DFT results

| formula | method | remark | Ti-N separation at the saddle point for the dissociating bond [Å] | N···H distance in the TS geometry (bond making) [Å] | modulus of the imaginary harmonic frequency of the transition structure on a rigid slab [cm⁻¹] | q_Bader(ads) at the TS [e] | ΔZPE‡ (forward) [eV] |
|---|---|---|---|---|---|---|---|
| the reaction Ti(N(CH3)2)Cp(NH)* + H* → TiCp(NH)* + HN(CH3)2* on N/Ti-terminated TiN(100) | rev-vdW-DF2 | the saddle is only one stage's, and another may be higher; DFT didn't follow the whole path | 2.16 | 1.36 | 1392 | 0.08 | 0.02 |